Within SCAN+rVV10, In2ScN3 (10-10) (P-3m1) (slab thickness = 8.5 Å) is found to have a theoretical band gap of 0.00 eV.

Within N12, Pb substituting for Bi (site 2 of 2) in GeBi4Se7 (P-3m1) (1 in 12) (remark: doubtful: it includes the strain energy of another functional's geometry) is found to have an energy of substitution of 0.56 eV.

Within LDA, the (11-20) surface of SrLaCu2Sb2 (P-3m1) (8.8 Å film) is found to have a DOS near EF (about ±0.2 eV) of 0.376 states/eV per atom.

Within DD-r2SCANH, Ir substituting for Si in akimotoite (MgSiO3) (R-3) (1 in 14) is found to have a theoretical energy separation between the highest filled and lowest empty states of 3.682 eV, a total spin moment ms of the cell of 1 μB and a largest local spin magnetic moment μ_spin of 0.767 μB.

Within MACE-MPA-0 (machine-learned potential), Zr substituting for Ba (site 1 of 2) in Ba2PtCu (R3m) (1 in 14) is found to have an energy of substitution of 1.10 eV.

N_O (site 2 of 4) in CuSeO4 (P-1) (1 out of 24) was studied in r²SCAN, where its cell length a equals 4.803 Å, its cell parameter along the b axis equals 5.017 Å, its unit-cell parameter c equals 7.438 Å, its average distance from the dopant site to its nearest neighbor equals 1.728 Å and its relative change in volume per atom equals 0.399 %.

Mn_Mg (site 1 of 3) in wadsleyite (Mg2SiO4) (Imma) (1 out of 8) was studied in r2SCAN+rVV10, where its total spin moment ms of the cell equals 5 μB and its largest local spin magnetic moment μ_spin equals 4.311 μB.

CaSrNF (11-20) (R3m) (slab thickness = 10.8 Å) was studied in r²SCAN, where its electron affinity (EA) equals 1.56 eV.

Pt2SnHfSe8 (P2/m) was studied in r2SCAN+rVV10, where its cell length a equals 6.395 Å, its cell parameter along the b axis equals 3.766 Å and its unit-cell parameter c equals 11.85 Å.

Bi_Si in Sc5Si3 (P6_3/mcm) (1 out of 12) was studied in r²SCAN, where its energy of substitution equals 0.44 eV.

Within PBEsol, Hf5Sc3P8 (R-3m) is found to have an elastic modulus C33 of 204.7 GPa, an elastic modulus C44 of 112.6 GPa and a Poisson's ratio (Voigt–Reuss–Hill average) of 0.250.

Within r²SCAN, Cs_K in K2B2ZrO6 (R-3m) (1 out of 8) is found to have a theoretical widest gap in the density of states around EF of 4.136 eV and a theoretical energy separation between the highest filled and lowest empty states of 4.136 eV.

Within TASK, orthorhombic NbKO3 is found to have a theoretical widest gap in the density of states around EF of 2.935 eV and a theoretical energy separation between the highest filled and lowest empty states of 2.935 eV.

Within MEAM (force field), Al3Ni5 (100) (Pbam) (slab thickness = 12.4 Å) is found to have a specific surface energy of 1.94 J/m².

Within HISS+SOC, Al3GaN3Sb (P3m1) is found to have a DOS near EF (about ±0.2 eV) of 0.086 states/eV per atom.

PbSnSr8O12 (R-3) was studied in optPBE-vdW, where its formation energy equals -2.63 eV atom⁻¹.